First-principles data

## rhombohedral LAO, Sc-for-Al substitution, net spin 1 μB at charge +1 and 0 μB at charge 0
HSE06 hybrid DFT results
remark: from an extrapolated curve; such values missed their lab check
relaxation energy in charge state +1, from the equilibrium geometry of charge state 0: 0.79 eV
Huang–Rhys factor for lattice relaxation after the charge-state change 0 → +1, evaluated in charge state +1: 21

## Si-H bond cleavage of cluster SiH2(GeH3)-H (SiGe model) by OH⁻(aq) with N(CH3)4⁺(aq), 3 further explicit waters, etchant at 1 mol/L, its parts already together, associative path
ωB97M-V/SMD//B3LYP-D4 results
remark: this method missed its lab check
electronic energy of the exit-channel complex relative to the separated-reactant asymptote: -99.1 kJ mol⁻¹

## F_O defect in a-In-Ga-Zn-O with a cation ratio of In:Ga:Zn = 1:3:6, at an O site originally bonded to Ga at 1.87 Å, Zn at 1.97 Å, Zn at 2.05 Å, Zn at 2.05 Å
HSE06 hybrid DFT results
remark: a learned potential made the glass; not checked against measurements; one site in one model; includes a lasting rearrangement of the glass
Fermi level, counted upwards from the conduction band minimum, at which the ion takes two electrons and parts into a neutral O vacancy and a distant ion (charge +1): 0.48 eV

## parallel bilayer of CdI2-type CaCl2 sliding from AbC AbC to AbC BcA stacking, sites lettered from the bottom, anions in capitals
optB86b-vdW results
remark: not checked against measurements
in-plane lattice constant held at the single-layer value: 4.066 angstrom
peak interlayer shear stress (out of AbC BcA stacking): 319 MPa

## the reaction Ir(MeCp)(cod)* + O* → Ir(cod)* + cyclo[C(CH3)(O)CHCHCHCH]* on Ir(111) precovered with 5.0 O per nm², 1.61 nm² cell, cod: 1,5-cyclooctadiene
harmonic transition-state theory on rev-vdW-DF2 results
remark: this method missed its lab check on clean surfaces' barriers; the barrier may be too high, as the path starts above the reactants' lowest state; the path may rise further; only an estimate, as no saddle converged; may be too fast, as any rise to the separated fragments isn't counted
log₁₀(k1/s⁻¹), forward step, per site with θ = 1 for each adsorbed reactant, T = 200 °C: -11.9
log₁₀(k1/s⁻¹), forward step, per site with θ = 1 for each adsorbed reactant, T = 300 °C: -7.5
log₁₀(k1/s⁻¹), forward step, per site with θ = 1 for each adsorbed reactant, T = 400 °C: -4.5

## hydroxylated β-Ga2O3(010) with 5.8 terminal and 5.8 bridging OH/nm², reaction O-In(NMe2)2* + H2O → O-In(NMe2)(OH)* + HNMe2 (co-reactant's ligand exchange; following O-H* + In(NMe2)3 → O-In(NMe2)2* + HNMe2; the grafted In is bonded to one O and two OH of the surface), 1.37 nm² cell
r2SCAN+rVV10 results
remark: the saddle covers only a later part of the step
ΔZPE‡ from the initial state of the path: -0.01 eV
ZPE correction to the transition state energy, referenced to the separated reactants: 0.20 eV

## second transition state of Zr-O bond breaking during aqueous etching of ZrO2 with H3PO4 (modeled by the Zr(OH)3-OZr(OH)3 cluster), no further explicit waters, etchant at 1 mol/L, a path on which the metal first binds the new group; at this point: H transfer
B3LYP-D4/C-PCM results
length of the Zr–O bond to the leaving group: 1.974 angstrom
imaginary frequency magnitude: 385 cm-1

## HF2⁻-mediated Si-Si bond rupture of SiF3-SiH2PH2 in aqueous solution, a cluster model of n-type (P-doped) Si, 3 further explicit waters, etchant at 1 mol/L, an alternative to the lowest path found, associative path
ωB97M-V/C-PCM//B3LYP-D4 results
remark: this method missed its lab check; rough, as a constrained structure stands in for a saddle
ΔG‡ at 25 °C (maximum rise in G from the reactants or any prior minimum): 60.5 kJ mol⁻¹

## gaseous P(OEt)3, name: triethoxyphosphine
binary-encounter-Bethe (BEB) theory on G0W0 levels//ωB97X-D3(BJ) results
remark: not checked against measurements
σ_ion (total, electron impact, 10 eV): 0.119 Å²
σ_ion (total, electron impact, 12 eV): 0.651 Å²
σ_ion (total, electron impact, 15 eV): 2.81 Å²
σ_ion (total, electron impact, 20 eV): 8.22 Å²
σ_ion (total, electron impact, 30 eV): 16.6 Å²
σ_ion (total, electron impact, 50 eV): 24.0 Å²

## reaction Al(CH3)F* → Al(CH3)* + F* on Al-terminated D023-ZrAl3(110)
r2SCAN+rVV10//rev-vdW-DF2 results
remark: the same calculation in rev-vdW-DF2 missed its lab check
activation barrier relative to the adsorbed reactant: 0.50 eV

## a-In–Ga–Zn–O with cation ratio In:Ga:Zn = 1:2:1, O atom (bonded to 1 In, 2 Ga and 1 Zn at 1.88 to 2.26 Å), defect-free, quenched sample 7
HSE06 on r2SCAN geometries results
remark: such values missed their lab check; a learned potential made the glass
electric quadrupole coupling constant C_Q of the O-17 nucleus: 3.37 MHz

## elementary step SiH3CH3* → SiH2CH3* + H* on tetragonal MoSi2(112) (Si termination) with N(CH3)2 pre-adsorbed at 4.0 per nm², 1.24 nm² cell
optB88-vdW//rev-vdW-DF2 results
remark: not checked against measurements
reaction energy with each species adsorbed separately: -0.34 eV

## excess carbon atom in a-Ti42C17N41, in one cell, at the highest saddle of the easiest endless path, with nearby atoms N 1.37, Ti 2.12, Ti 2.16, Ti 2.68 Å away, without zero-point energy
r2SCAN meta-GGA results
remark: not checked against measurements; one hop may have a higher saddle; an unconverged hop may be higher; exchange with the host's own atoms wasn't searched, and may be easier; for H in metallic glasses such barriers are mostly above the measured ones; a learned potential made the glass
EP per atom, from diamond: 3.08 eV

## Ir/graphene (single adatom) at 3% biaxial tension
rev-vdW-DF2 results
remark: the same calculation in r2SCAN+rVV10 missed its lab check on metal adatoms
Ead, free-atom reference (negative for exothermic adsorption): -1.773 eV

## Ni₁ on bare anatase TiO2(101)
HSE06+D3(BJ)//r2SCAN+rVV10 results
remark: the same calculation in r2SCAN+rVV10 missed its lab check on metal adatoms; the adatom is metastable, as it's lower once it enters or rearranges the surface; it lies within the top layers, so is no ordinary adatom; the program warned about an electronic state
Ead, free-atom reference (negative for exothermic adsorption): -2.378 eV

## SiH4 adsorbate on RuSi(110) in the CsCl structure, terminated by both Ru and Si, carrying 14.4 preadsorbed F per nm², 0.97 nm² cell
RPBE//rev-vdW-DF2 results
remark: the same calculation in rev-vdW-DF2 missed its lab check on clean surfaces; the surface itself rearranges; an adsorbed state may be short-lived; only a state on top of the layer, and a chemisorbed one may have been missed; it may split as it lands; the layer has a lower arrangement that the search missed; may include a further rebuilding of the surface; the layer is metastable
energy of adsorption (negative = exothermic): 0.07 eV